Computed values

At the ωB97M-V//ωB97X-D3(BJ) level, the gas-phase dissociation PClBr2⁻ → PClBr + Br⁻ (remark: not checked against measurements) shows a dissociation energy at 0 K of 0.90 eV.
At the ωB97M-V//ωB97X-D3(BJ) level, the gas-phase dissociation BBr⁺ → B⁺ + Br (remark: not checked against measurements) shows a dissociation energy at 0 K of 2.93 eV.
At the ωB97M-V//ωB97X-D3(BJ) level, the gas-phase unimolecular decomposition of the Rh(PF3)4 cation to the Rh(PF3)3 cation and neutral PF3 (remark: not checked against measurements) shows a dissociation energy at 0 K of 1.71 eV.
According to ωB97M-V//ωB97X-D3(BJ), the gas-phase fragmentation of CF3CH2OH⁺ to H⁺ and neutral OCH2CF3 (parent molecule: 2,2,2-trifluoroethanol) (remark: not checked against measurements) has a dissociation energy at 0 K of 6.97 eV.
At the ωB97M-V//ωB97X-D3(BJ) level, the gas-phase dissociation MoO(NMe2)⁺ → MoO⁺ + NMe2 (remark: not checked against measurements; a ground state's spin is unsure) shows a dissociation energy at 0 K of 3.99 eV.
At the ωB97M-V//ωB97X-D3(BJ) level, the gas-phase dissociation MeN=CH2⁺ → H2CN + CH3⁺ (parent molecule: N-methylmethanimine) (remark: not checked against measurements) shows a dissociation energy at 0 K of 3.82 eV.
At the ωB97M-V//ωB97X-D3(BJ) level, the gas-phase dissociation MeSH⁺ → SMe + H⁺ (parent molecule: methanethiol) (remark: not checked against measurements) shows a dissociation energy at 0 K of 7.77 eV.
According to ωB97M-V//ωB97X-D3(BJ), the gas-phase dissociation Hf(OH)3⁻ → Hf(OH)2 + OH⁻ (remark: not checked against measurements) has a dissociation energy at 0 K of 4.07 eV.
According to ωB97M-V//ωB97X-D3(BJ), the gas-phase dissociation S(OH)2⁻ → S(OH) + OH⁻ (remark: not checked against measurements; the ion is at best metastable) has a dissociation energy at 0 K of 1.41 eV.
According to ωB97M-V//ωB97X-D3(BJ), the gas-phase dissociation Al(OMe)3⁻ → Al(OMe)2⁻ + OCH3 (remark: not checked against measurements; the ion is at best metastable) has a dissociation energy at 0 K of 3.31 eV.
At the ωB97M-V//ωB97X-D3(BJ) level, the gas-phase dissociation InHMe⁺ → InMe⁺ + H (remark: not checked against measurements) shows a dissociation energy at 0 K of 2.61 eV.
According to ωB97M-V//ωB97X-D3(BJ), the gas-phase dissociation Rh(chd)⁺ → Rh + chd⁺ (chd: 1,3-cyclohexadiene) (remark: not checked against measurements; unsure, as CCSD(T) disagrees; a ground state's spin is unsure; an atom's spin-orbit lowering may be too small) has a dissociation energy at 0 K of 4.11 eV.
According to ωB97M-V//ωB97X-D3(BJ), the gas-phase dissociation TiCl2(NMe2)⁺ → TiCl(NMe2)⁺ + Cl (remark: not checked against measurements) has a dissociation energy at 0 K of 3.78 eV.
At the ωB97M-V//ωB97X-D3(BJ) level, the gas-phase dissociation Si(OMe)3(OPh)⁺ → Si(OMe)2(OPh)⁺ + OCH3 (remark: not checked against measurements) shows a dissociation energy at 0 K of 3.52 eV.
According to ωB97M-V//ωB97X-D3(BJ), the gas-phase dissociation GaH2Et⁺ → GaH2 + C2H5⁺ (remark: not checked against measurements) has a dissociation energy at 0 K of 2.25 eV.
According to ωB97M-V//ωB97X-D3(BJ), the gas-phase dissociation SiMe3(OPh)⁺ → SiMe2(OPh)⁺ + CH3 (remark: not checked against measurements) has a dissociation energy at 0 K of 2.13 eV.